Calculated properties

When Pt on Si's site with added H near the interface of SiO2 on Si0.75Ge0.25(001) strained to Si (z = 3.4 Å into Si0.75Ge0.25, with z = 0 at interface 1) is calculated with DFT (r2SCAN) (remark: one site in one model; one charge is only metastable; not checked against measurements), the transition level above valence band of Si0.75Ge0.25 (+1/0) is -0.17 eV and the transition level above valence band of Si0.75Ge0.25 (-1/-2) is 0.88 eV.